At the GGA-PBE level, ScYAlN3 (P3m1) shows a mean electron effective mass of 0.31 m_e.